Simulation summary

formula & symmetry & system & measured & theory & electron effective mass [m_0] \\
\hline
scandium tantalate & I4$_{1}$/a, tetragonal & external pressure of 20 GPa & - & r²SCAN & 1.70 \\
bismuth selenide & P31c, trigonal & under biaxial strain of +2% in the (10-10) plane, other dimensions fixed & unstrained Bi2Se3 (trigonal, R-3m): electron mass 0.15 m_e (density-of-states) & GGA-PBEsol & 0.26 \\